{"compound": "ZnO", "system": "Zn vacancy defect next to Cu substituting for Zn (Vac(Zn)–Cu(Zn)), ground-state configuration in each charge state", "method": "HSE06 hybrid DFT", "remark": "not checked against measurements", "(-1/-2) charge transition level above the VBM at -1.5% hydrostatic volume change [eV]": 1.183, "(-1/-2) charge transition level above the VBM at +1.5% hydrostatic volume change [eV]": 1.150, "ε(-1/-2) − E_VBM at -2% biaxial (001) strain [eV]": 1.203, "ε(-1/-2) − E_VBM at +2% biaxial (001) strain [eV]": 1.137, "thermodynamic transition level (-1/-2) relative to the valence band maximum, uniaxial stress along [100] giving -1% strain, energetically preferred orientation [eV]": 1.163, "thermodynamic transition level (-1/-2) relative to the valence band maximum, uniaxial stress along [100] giving +1% strain, energetically preferred orientation [eV]": 1.146}
{"compound": "(32-52) twin boundary in hcp zirconium", "method": "r2SCAN meta-GGA", "remark": "r2SCAN puts another bulk phase lower; a lower structure may exist; may depend on the cell's size", "distance from the center of the largest interstitial hole to the nearest nucleus [Å]": 2.29}